crystal, symmetry, case, method, remark, electron affinity χ [eV]
K2CuNbSe4 (100), "Fddd, #70", 5.7-Å-thick slab, r2SCAN+D3(BJ)-ATM, -, 3.46
La2YScO6 (010), "P2_1/c, #14", 5.9-Å-thick slab, PBEsol, -, 2.10
laurionite-type SrHOI (010), -, 6.3-Å-thick slab, r2SCAN, -, 1.53
perovskite lanthanum yttrium oxide (100), -, 12.1-Å-thick slab, PBEsol, -, 2.00
ThNI, -, sheet, PBEsol+D3(BJ)+SOC, -, 3.26
InGa3N3As (010), "Cm, #8", 8.7-Å-thick slab, optB88-vdW, -, 4.90
SnPtS2Se2, "Cm, #8", "two-dimensional structure, layer count 4", HSE06+D3, doubtful, 4.36
GaAl2As3 (100), "Pmn2_1, #31", 12.1-Å-thick slab, optB88-vdW, -, 4.25
Hf3ZrS2Se6, Pm, "sheet, 1 layer", HISS, -, 4.94
ordered Hg0.8Zn0.2Se0.8Te0.2 (100), "Imm2, #44", 8.6-Å-thick slab, r2SCAN, -, 4.62
Mg2CdSe3, Cc, "(010) surface, 12.7 Å film", N12-SX, -, 3.40
CdHg2STe2, Imm2, "(100) surface, 6.7 Å film", SCAN+rVV10, -, 4.55
Cs2SnBrI3 (100), "Immm, #71", 5.8-Å-thick slab, PBEsol, -, 3.01
InCrO3 (100), "Pnma, #62", 5.4-Å-thick slab, r2SCAN+rVV10, not the ground state, 4.72
Ga2SnTe, I-42d, "(110) surface, 13.1 Å film", r2SCAN, -, 4.00
MgZn2O3 (010), "Cc, #9", 14.5-Å-thick slab, HISS, -, 2.96
Li4CaSb2, R-3m, "(10-11) surface, 7.9 Å film", PBEsol, -, 1.82
Sr2ScO3F (100), "P4/nmm, #129", 6.0-Å-thick slab, r2SCAN+D3(BJ)-ATM, -, 1.13
In2AlAs2Sb (100), "I-4m2, #119", 6.5-Å-thick slab, HSE06, -, 4.50
Na2CrF4 (010), "P2_1/c, #14", 4.7-Å-thick slab, PBEsol, -, 1.83
BeHg3S4 (100), "I-42m, #121", 14.0-Å-thick slab, WC, -, 5.68
scandium oxybromide (ScOBr), "Pmmn, #59", "two-dimensional structure, 1-layer", HSEsol, -, 3.35
RbNaHg2Br6, R-3, "(11-20) surface, 10.7 Å film", vdW-DF2, "doubtful: the cells may differ in a second way, such as a distortion that only some of them made, so their differences needn't come from the stated change", 4.56
sodium antimony disulfide (NaSbS2), -, "(001)-oriented slab, ≈11 Å thick, Na → Li substitution at the outermost Na sites", PBEsol, -, 4.53